- Ba2 O6 Pb1 Zr1 (P4/mmm): PBEsol unit-cell parameter a 4.234 angstrom, unit-cell edge length c 8.423 angstrom, mass per unit volume 7.359 g/cm³, mean NN distance 2.271 angstrom, average distance from Pb to its 6 nearest neighbors 2.129 angstrom
- SrHBr (P4/nmm), (100) surface, 6.3 Å film: PBEsol IP 5.12 eV
- marcasite-type RuP₂, neutral Pᵢ, supercell of 24 atoms, under ruthenium-rich conditions: LAK (remark: doubtful: it includes the strain energy of another functional's geometry) formation enthalpy 6.39 eV
- Al1 Ba1 Si1 (P6̄m2), (112̄0)-oriented surface, 8.6 Å thick: PBEsol surface energy per unit area 0.93 J/m^2
- Se1 V1 (P6₃/mmc), (112̄0)-oriented surface, 7.3 Å thick: PBE (remark: not the ground state) N(E) within ~0.4 eV of EF 0.910 states/eV per atom, spin polarization around the Fermi energy 55.62 %, maximum local spin moment 3.008 μ_B
- C1 N1 Ti2 (R3̄m): r2SCAN N(E) within ~0.2 eV of EF 0.302 states/eV per atom
- Ta3NbO10 (Pmm2), W substituting for Ta (7-fold site), 1 in 6: PBE unit-cell parameter a 3.850 angstrom, cell length b 7.452 angstrom, unit-cell edge length c 6.226 angstrom, doped-site bond distance d_avg, averaged over the 7 nearest neighbours 2.126 angstrom, change in cell volume per atom 0.076 %
- SnSiGe2O8 (P-1): TPSS (remark: doubtful: it includes the strain energy of another functional's geometry) mixing energy relative to SnGeO₄ and SiGeO₄ in the P21/c structure 36.72 meV per atom